Calculated properties

[r2SCANh] LiTlS₂ [Pna2₁]: ΔHf = -0.78 eV per atom
[r²SCAN] CaGdZn2Ge2 [P-3m1]: ΔHf = -0.66 eV per atom